- wurtzite AlN [P63mc], Pd on Al's site, charge -3, no free-carrier scattering, 1e20 defects/cm³, averaged over directions: HSE06 (partly with r2SCAN force constants) + T-matrix and Boltzmann transport (remark: the same calculation in r2SCAN missed its lab check on dopants that give free carriers; the defect's scattering is probably a little low; from a small supercell, whose images affect the defect strongly; rough, as an atom is too loosely held to be harmonic) phonon thermal conductivity at 300 K with defect-induced force-constant changes but no mass difference 128 W/m·K
- CoTi [Pm-3m], one C atom captured by the Co monovacancy, vacancy creation plus C insertion beside 2 Co and 4 Ti, CH4 dissociating to supply C and give off H2, removed Co at the pure element's chemical potential: r²SCAN (remark: not checked against measurements; run without spin, though r2SCAN and PBEsol would make the crystal ferromagnetic; a site further from the vacancy may bind it more) heat of solution without zero-point correction 0.98 eV, E_sol (with ZPE) 0.43 eV
- amorphous In-Ga-Zn oxide (In:Ga:Zn = 1:3:2), Zn atom (bonded to 4 O; 2.77 Å from the defect) at interstitial H (charge -1; as a hydroxyl; nearest metals Ga at 2.4 Å, Ga at 2.7 Å, Ga at 2.7 Å, In at 2.7 Å and In at 2.8 Å): HSE06 on r2SCAN geometries (remark: such values missed their lab check; a learned potential made the glass; metals trap two of the electrons, and in HSE06 such forms are almost never as stable as charge +1) nuclear quadrupole coupling constant C_Q of ⁶⁷Zn 17.1 MHz
- amorphous indium gallium oxide with an atomic In:Ga ratio of 1:5, O atom (bonded to 1 In and 2 Ga; 3.68 Å from the defect) at interstitial H (charge -1; as a hydroxyl; nearest metals Ga at 2.3 Å, Ga at 2.6 Å, In at 2.7 Å, Ga at 2.8 Å and Ga at 3.1 Å): r²SCAN (remark: such values missed their lab check; a learned potential made the glass; metals trap two of the electrons, and in HSE06 such forms are almost never as stable as charge +1) nuclear quadrupole coupling constant C_Q of ¹⁷O 4.84 MHz, asymmetry parameter of the nuclear quadrupole interaction 0.39
- beta-Ga2O3 [C2/m], nearest-neighbor Hf_Ga–V_Ga pair, Ga sites with 4 O ligands, mean bond length 1.84 Å, and 4 O ligands, mean bond length 1.84 Å, net spin moment 2 μB when the charge is +2 and 1 μB when it is +1: r²SCAN (remark: the spin is unsure; one charge is never the lowest (negative U); the pair isn't bound at some charges; one vibration describes it poorly; the host also self-traps holes; such barriers missed their lab check, and real ones can be far lower) classical hole-capture energy barrier from the crossing of the configuration-coordinate curves, initial charge +1 0.18 eV
- free-standing HfO2 slab (parent phase: polar orthorhombic Pca21, orientation: (100), cation layers: 6), polar axis [001], bare (1×2) slab, 2 Sm on Hf sites and 1 oxygen vacancy per 51 Å², dopants in the 2nd cation layer: LDA on r2SCAN+rVV10 geometries (remark: the same calculation in r2SCAN+rVV10 missed its lab check; the doped film is only metastable with the dopants in the middle; includes a rearrangement of a face with the dopants in the middle) segregation energy relative to the film midplane, with E_seg < 0 meaning segregation is favourable -0.339 eV per Sm
- VN [P-6m2], Os_N, chemical potentials bounded by the elemental phases or spontaneous vacancy formation, competing compounds not considered: r²SCAN (remark: not checked against measurements) defect formation energy of dissolved Os, V-rich chemical potentials, bulk Os reference 8.44 eV, defect formation energy of dissolved Os, N-rich chemical potentials, bulk Os reference 11.15 eV
- near-interfacial V_O defect containing 2 added H atoms, a-La2O3 on a-SiO2, in the amorphous La2O3, 1.8 Å away from interface 1: r²SCAN (remark: one site in one model; a lower electronic state wasn't relaxed; not checked against measurements) dissociation energy into 2 separate interstitial H atoms 5.5 Å into amorphous La2O3 (positive if bound), Fermi level at the conduction band minimum of amorphous La2O3 0.09 eV
- amorphous indium zinc oxide with an atomic In:Zn ratio of 1:1, O atom (bonded to 2 In and 1 Zn; 3.37 Å from the defect) at an O vacancy with one H 3.6 Å away (charge -1; as H on metal; the missing O was bonded to 1 In and 3 Zn; the metals nearest to the vacant site are In at 2.0 Å, Zn at 2.1 Å, In at 2.4 Å, In at 2.6 Å and Zn at 3.1 Å): LAK on r2SCAN geometries (remark: such values missed their lab check; a learned potential made the glass; it may ionize in a larger cell; metals trap two of the electrons, and in HSE06 such forms are almost never as stable as charge +1) nuclear quadrupole coupling constant C_Q of ¹⁷O 4.57 MHz
- reaction N2H4* → 2 NH2* on Ir(111) precovered with 1.9 hfac per nm², 1.61 nm² cell, hfac: hexafluoroacetylacetonate: optB88-vdW//rev-vdW-DF2 (remark: the same calculation in rev-vdW-DF2 missed its lab check on clean surfaces' barriers; the barrier may be too low, as DFT didn't follow the whole path; any barrier to entering the layer is left out) saddle-point energy with respect to the gaseous reactant -1.86 eV
- α-Al2O3 [R-3c], nearest-neighbor Ca_Al–Ca_Al pair, charge -1, spin 1/2, about C1 symmetry, nucleus: Ca with 6 O at 2.08 to 2.34 Å, part of the defect, 2.12 Å from the atom with the most spin: r2SCAN on HSE06 geometries (remark: the isotropic part lacks core polarization) isotropic ⁴³Ca hyperfine coupling a -10.8 MHz, anisotropic ⁴³Ca hyperfine constant b (A∥ = a + 2b) -4.37 MHz
- the gas-phase ligand exchange Sb(N(CH3)2)3 + Zn(C2H5)2 → Sb(N(CH3)2)2(C2H5) + Zn(N(CH3)2)(C2H5): r2SCAN-D4//ωB97X-D3(BJ) (remark: not checked against measurements) ΔH‡ (298 K, singlet path, vs. separated reactants) 30.1 kJ/mol
- RhAl [Pm-3m], vacancy-mediated migration of Sb, on the Al sublattice, in a pair with one Al vacancy: RPBE on r2SCAN geometries (remark: not checked against measurements) Eb(solute–vacancy), with Eb > 0 for attraction 0.63 eV
- InP [F-43m], P-site S at a perfect (undissociated) screw dislocation, Burgers vector 1/2⟨110⟩, line along ⟨110⟩, core structure: glide set, reconstructed with a double period, one defect per 16.7 Å of line: r²SCAN (remark: this method missed its lab check in Si; the core shifts or is rebuilt, so it depends on the defects' spacing) defect–dislocation binding energy at EF = EV + 0.25 eV, positive for attraction 0.36 eV, defect–dislocation binding energy at EF = EV + 0.93 eV, positive for attraction 0.59 eV
- HfO2 in the orthorhombic Pbcn structure with 3.12% Be on the cation sublattice and 1.56% charge-compensating vacancies on the O sublattice, polar-phase (111) in-plane lattice, ε∥ = +2%, this phase in its lowest-energy epitaxial orientation, single quasirandom Hf31BeO63 supercell: r2SCAN+rVV10 average volume per cation 35.65 Å³, average in-plane stress (positive = tensile, negative = compressive) 1.3 GPa
- TMS-functionalized SiO2(101) (α-cristobalite, 2.4 OTMS and 2.4 OH per nm²), band of the antisymmetric Si-C stretch of CH3 bonded to Si (mixed with the rock of CH3 bonded to Si; one mode per cell) at the reacting site after the step O-H* + SiMe3(NMe2) → O-SiMe3* + HNMe2, A_cell = 1.6 nm²: PBEsol (remark: such values missed their lab check in r2SCAN+rVV10; one of several forms of this termination; the product may have lower forms) band position (harmonic approximation) 676 cm⁻¹
- the reaction Ru(dmbd)(CO)3* → Ru(CH3C(CH2)C(CH2)CH2)(CO)3* + H* on Al-terminated RuAl(100) precovered with 4.3 C2H5 per nm², 1.61 nm² cell, dmbd: 2,3-dimethylbutadiene: optB88-vdW//rev-vdW-DF2 (remark: the same calculation in rev-vdW-DF2 missed its lab check on clean surfaces' barriers) ETS − EIS, with the adsorbed reactant as initial state 1.71 eV, saddle-point energy with respect to the gaseous reactant 0.90 eV
- InAl3As4 [P-43m], Ir_In, ordered alloy, chemical potentials referenced to the elemental phases: r2SCAN with HSE06 band edges (remark: not checked against measurements) formation energy with the Fermi level at midgap 2.60 eV, energetically most favorable charge state, Fermi level halfway between VBM and CBM 0.00 e
- gas-phase ligand exchange between SiH3N(CH3)2 and SnCl4 to form SiH2ClN(CH3)2 and SnHCl3: r2SCAN-D4//ωB97X-D3(BJ) (remark: not checked against measurements) ΔH of reaction at 298 K -44.7 kJ/mol
- CH3NC(CH3)NCH2 on Al-terminated NiAl(100): r2SCAN+rVV10//rev-vdW-DF2 (remark: the same calculation in rev-vdW-DF2 missed its lab check) adsorbate binding energy (negative = attractive) -4.57 eV, formation energy w.r.t. CH4(g) + NH3(g) + H2(g) 2.35 eV
- amorphous indium gallium zinc oxide with an atomic ratio of In:Ga:Zn = 1:3:6, O atom (bonded to 1 Ga and 3 Zn at 1.89 to 2.12 Å), undefected host, quenched structure no. 8: HSE06 on r2SCAN geometries (remark: such values missed their lab check; a learned potential made the glass; the sign means little, as η is near 1) nuclear quadrupole coupling constant C_Q of ¹⁷O 3.69 MHz
- monoclinic HfO2 [P21/c], nearest-neighbor Mg_Hf–W_Hf pair, charge -1, spin 1/2, about C1 symmetry, nucleus: O with 1 W at 1.93 Å and 2 Hf at 2.13 to 2.17 Å, 1.93 Å from the atom with the most spin: HSE06 isotropic ¹⁷O hyperfine constant A_iso 3.21 MHz, A_dip(¹⁷O) (A∥ = A_iso + 2A_dip) -5.47 MHz, oxygen-17 quadrupole coupling constant (QCC) -2.63 MHz, nuclear quadrupole coupling asymmetry η 0.69, net spin within the atom's Voronoi cell 0.032 electrons, integrated p spin density inside the atomic PAW sphere 0.004 electrons
- acid hydrolysis of the Si–O bond in the SiO2 cluster model Si(OSiH3)F2-OSiH3 by aqueous H3O⁺, 2 extra explicit H2O, [etchant] = 1 M, associative alternative to the lowest pathway found: DLPNO-CCSD(T)/CBS//B3LYP-D4 plus ωB97M-V/SMD solvation (remark: this method missed its lab check; probably too high, as the hydronium must stay beside the bond) Gibbs free energy barrier at 25 °C (largest rise from the reactants or any preceding minimum) 92.5 kJ/mol
- Cu [Fm-3m], randomly distributed Zn_Cu substitutional defects, 5.8 for every 100 atomic sites of the perfect crystal: PBEsol RMS atomic displacement from lattice sites 0.02 angstrom, largest principal lattice strain in any cell vs. the perfect crystal at the same volume (±2 points) 0.8 %
- rhombohedral LaAlO3 [R-3c], Mg on Al's site next to a vacancy of O, charge -1: r²SCAN (remark: the vacancy's electrons may be shared out unevenly) q_Bader(O) averaged over 2 atoms 3.3 Å from the defect center -1.58 e, q_Bader(O) averaged over 2 atoms 3.5 Å from the defect center -1.57 e, Bader partial charge q on one lanthanum atom lying 3.9 Å from the defect center 2.14 e
- oxygen vacancy in amorphous In–Sn–O (In:Sn = 5:1), site-averaged, Fermi level at the conduction band minimum (n-type limit), ½O2 reference: HSE06 (remark: a learned potential made the glass; not checked against measurements; some of its traps are shallow in r2SCAN, and may ionise in a larger cell; at some sites another trap is over 1 eV lower) E_form, charge state 0 3.31 eV
- Al(C2H5)3 adsorbed on Al-terminated Al3Ti(110) precovered with 17.1 Al per nm², 1.4 nm² cell: r2SCAN+rVV10//rev-vdW-DF2 (remark: the same calculation in rev-vdW-DF2 missed its lab check on clean surfaces) adsorbate binding energy (negative = attractive) -0.94 eV
- InMe3 adsorbed on Ge(110), with one H on each top Ge atom, non-dissociative adsorption, θ = 0.74 nm⁻²: HSE06-D3//r2SCAN+rVV10 (remark: not checked against measurements) electronic adsorption energy ΔE_ads, exothermic negative -0.60 eV
- NbC [Fm-3m], vacancy-mediated migration of Be, on the Nb sublattice, in a pair with one Nb vacancy: optB86b-vdW on r2SCAN geometries (remark: the same calculation in r2SCAN missed its lab check) diffusion activation energy at constant vacancy concentration 3.31 eV
- single Ni atom adsorbed on the H-passivated Si(100)-2×1 surface with one H per dimer atom: rev-vdW-DF2 (remark: the same calculation in r2SCAN+rVV10 missed its lab check on barriers; the adatom is metastable, as it's lower once it enters or rearranges the surface; it may sink or react before it hops; it lies within the top layers, so is no ordinary adatom; the saddle lies beneath the surface) activation energy for adatom hopping along the easiest direction 0.589 eV
- Re_2 cluster on bare TiSi2(001) with the C54 (Strukturbericht) structure, minimum-energy surface-parallel geometry: r2SCAN+rVV10 (remark: the thin slab distorts; the surface is metastable, as it has a lower form) minimum Re–Re distance within the cluster 2.55 angstrom, closest contact with a surface Si atom 2.30 angstrom, Bader charge transfer from the cluster to the support (positive when the cluster loses electrons) -2.52 e, ms of the cluster (Hirshfeld, net) 0.0 μ_B, adhesion energy relative to the free cluster frozen in its supported geometry (positive = bound) 10.11 eV
- MoO2I2* → MoOI2* + O* on Mo(110) with 10.7 × 10¹⁴ O atoms/cm² present beforehand, lateral cell area: 1.12 nm²: optB88-vdW//rev-vdW-DF2 (remark: the same calculation in rev-vdW-DF2 missed its lab check on clean surfaces' barriers; the layer rearranges into a higher form than its reference, and a lower one may exist; it may split as it lands; the layer has a lower arrangement that the search missed; the barrier may be far too high, as the path may not begin at the reactant's lowest pose) ETS − EIS, with the adsorbed reactant as initial state 0.51 eV